DFT results

## In dangling bond (backed by two As and two O) with added H near the interface of Al2O3 on In-terminated InAs(001), 1.0 Å below interface 1 on the InAs side, top Al2O3/cation-terminated InAs(001) interface
HSE06 results
remark: one site in one model; a lower structure may be missing; not checked against measurements
hydrogen binding energy (> 0 if bound) relative to the interstitial 7.0 Å within InAs, EF at the CBM of InAs: -0.91 eV